Task: estimate the LAK on r2SCAN geometries result for a Zn atom (bonded to 4 O; 2.28 Å from the defect) at interstitial H (charge -1; as a hydroxyl; nearest metals Zn at 2.3 Å, Zn at 2.4 Å, Zn at 2.5 Å, Zn at 2.7 Å and Zn at 2.9 Å) in indium zinc oxide (amorphous, 1 In per 3 Zn) (remark: such values missed their lab check; a learned potential made the glass; it may ionize in a larger cell; metals trap two of the electrons, and in HSE06 such forms are almost never as stable as charge +1; includes a lasting rearrangement of the glass).
Answer: ⁶⁷Zn quadrupolar coupling constant C_Q -17.3 MHz

Task: estimate the r2SCAN with semicore states result for a Zn atom (bonded to 4 O at 1.89 to 2.15 Å) in a-InGaZnO₄ at a low density of 4.75 g/cm³ (quenched sample no. 1, free of defects) (remark: such values missed their lab check; a learned potential made the glass).
Answer: ⁶⁷Zn quadrupolar coupling constant C_Q 29.3 MHz

Task: estimate the LAK on r2SCAN geometries result for a Zn atom (neighbours O at 1.92, 1.93, 1.93 and 1.99 Å; nearest metal Zn at 3.12 Å; 2.47 Å from the defect) at interstitial H (charge +1; as a hydroxyl; nearest metals Zn at 2.5 Å, Zn at 2.5 Å, Zn at 2.5 Å, Zn at 2.6 Å and Zn at 2.7 Å) in indium zinc oxide (amorphous, 1 In per 5 Zn) (remark: such values missed their lab check; a learned potential made the glass).
Answer: ⁶⁷Zn quadrupolar coupling constant C_Q -11.5 MHz and asymmetry parameter η of the electric field gradient tensor 0.56

Task: estimate the LAK on r2SCAN geometries result for a Zn atom (bonded to 4 O and 1 H; to 4 O without the defect; 2.12 Å from the defect) at interstitial H (charge -1; as H on metal; nearest metals Zn at 1.6 Å, Zn at 1.9 Å, Zn at 2.1 Å, Zn at 2.3 Å and Zn at 3.0 Å) in amorphous phase of In-Ga-Zn-O with 2:1:3 cation stoichiometry (remark: such values missed their lab check; a learned potential made the glass; usually not the lowest form at this charge).
Answer: ⁶⁷Zn quadrupolar coupling constant C_Q 32.8 MHz

Q: What does LAK on r2SCAN geometries give for a Zn atom (bonded to 4 O; 2.68 Å from the defect) at an O vacancy (charge +2; the missing O was bonded to 1 In, 1 Ga and 2 Zn; nearest metals Zn at 2.3 Å, In at 2.7 Å, Zn at 2.7 Å, Ga at 2.9 Å and Ga at 3.3 Å) in amorphous In-Ga-Zn oxide (In:Ga:Zn = 3:1:2) (remark: such values missed their lab check; a learned potential made the glass; the sign means little, as η is near 1)?
A: The ⁶⁷Zn quadrupolar coupling constant C_Q is -24.3 MHz.

Q: What does r2SCAN give for a Zn atom (bonded to 4 O; 3.72 Å from the defect) at interstitial H (charge -1; as a hydroxyl; nearest metals Zn at 2.4 Å, Zn at 2.5 Å, Zn at 2.6 Å, Ga at 2.6 Å and Zn at 3.0 Å) in amorphous phase of In-Ga-Zn-O with 1:3:6 cation stoichiometry (remark: such values missed their lab check; a learned potential made the glass; metals trap two of the electrons, and in HSE06 such forms are almost never as stable as charge +1; includes a lasting rearrangement of the glass)?
A: The ⁶⁷Zn quadrupolar coupling constant C_Q is 23.0 MHz and the asymmetry parameter η of the electric field gradient tensor is 0.19.

Task: estimate the r2SCAN result for a Zn atom (bonded to 5 O; to 6 O without the defect; 3.30 Å from the defect) at an O vacancy (charge +2; the missing O was bonded to 1 In and 3 Zn; nearest metals Zn at 2.0 Å, Zn at 2.3 Å, In at 2.4 Å, Zn at 2.6 Å and Zn at 3.3 Å) in amorphous phase of In-Ga-Zn-O with 1:1:4 cation stoichiometry (remark: such values missed their lab check; a learned potential made the glass).
Answer: ⁶⁷Zn quadrupolar coupling constant C_Q 16.7 MHz and asymmetry parameter η of the electric field gradient tensor 0.64

Q: What does r2SCAN give for a Zn atom (bonded to 4 O; 2.84 Å from the defect) at interstitial H (charge +1; as a hydroxyl; nearest metals In at 2.5 Å, Zn at 2.6 Å, In at 2.8 Å, In at 2.8 Å and Zn at 2.8 Å) in amorphous phase of In-Ga-Zn-O with 3:1:1 cation stoichiometry (remark: such values missed their lab check; a learned potential made the glass; includes a lasting rearrangement of the glass)?
A: The ⁶⁷Zn quadrupolar coupling constant C_Q is 23.3 MHz and the asymmetry parameter η of the electric field gradient tensor is 0.09.